DD-PBE0 on HSE06 geometries gives the C_O-S_O complex in beta-Ga2O3 (C2/m, #12) (charge +1, spin 1/2, on the O site with 3 Ga at a mean 1.91 Å and the O site with 3 Ga at a mean 1.91 Å, about C1 symmetry, nucleus: O with 3 Ga at 1.84 to 1.92 Å, 2.9 Å from the atom with the most spin) (remark: this charge is never the stable one) an isotropic ¹⁷O hyperfine coupling a of -13.4 MHz, an axial ¹⁷O hyperfine coupling b (A∥ = a + 2b) of -4.90 MHz, a quadrupole coupling eQVzz/h of ¹⁷O of 6.59 MHz and a net spin on the atom (in its Voronoi cell) of 0.028 electrons.
PBEsol on HSE06 geometries gives the N_O-Si_Zr complex in baddeleyite (ZrO2) (charge +2, spin 1/2, on the O site with 3 Zr at a mean 2.09 Å, about C1 symmetry, nucleus: O with 3 Zr at 2.05 to 2.13 Å, 2.66 Å from the atom with the most spin) an isotropic ¹⁷O hyperfine coupling a of -12.2 MHz, an axial ¹⁷O hyperfine coupling b (A∥ = a + 2b) of -3.44 MHz, a quadrupole coupling eQVzz/h of ¹⁷O of -0.94 MHz and a net spin on the atom (in its Voronoi cell) of 0.024 electrons.